a dangling bond on nitrogen bridging two silicon atoms, with hydrogen introduced, near the interface of a Si3N4 film on (001)-oriented Si (4.4 Å into the amorphous Si3N4 from interface 1) was studied in HSE06 (remark: one site in one model), where its net spin magnetic moment in charge state 0 equals 0.00 μB. A Zn atom (bonded to 4 O; to 3 O without the defect; 3.80 Å from the defect) at an O vacancy holding two H (charge 0; as two H on metals; the missing O was bonded to 1 In, 1 Ga and 1 Zn; nearest metals Ga at 1.7 Å, Zn at 1.8 Å, In at 2.7 Å, Zn at 2.8 Å and In at 3.5 Å) in amorphous InGaZnO4 with a low mass density of 5.24 g cm⁻³ was studied in r2SCAN (remark: not checked against measurements; a learned potential made the glass; with the core hole its sign may differ), where its initial-state Zn 1s binding energy relative to the average for zinc in the defect-free film equals -0.16 eV and its change in the atom's initial-state Zn 1s binding energy on introducing the defect equals -0.49 eV. Within HSE06 ΔSCF on r2SCAN+rVV10 geometries, a C atom (in C4H10AlO; bonded to H, O and 2 C) of reacted AlMe2(OiPr) (split into C4H10AlClO (with Cl from the slab, with no bond to the surface) and CH3 (on Si)) on 2×1-reconstructed Si(100) slab with both atoms of every dimer singly Cl-terminated (coverage 0.85 per nm²) (remark: not checked against measurements; other products may be lower) is found to have a C 1s binding energy shift relative to C bonded to H, O and 2 C in gas-phase AlMe2(OiPr) of -0.73 eV. a free-standing wurtzite (P6_3mc) ZnO(10-10) slab with 6 cation layers (in-plane lattice relaxed, with areas as cut, bare) was studied in r2SCAN+rVV10 (remark: not checked against measurements), where its average surface M–O_3c bond length equals 1.89 Å, its average Bader charge of 3-fold coordinated surface O equals -1.22 e, its average surface M–O_4c bond length equals 1.96 Å and its average Bader charge of 4-fold coordinated surface O equals -1.25 e.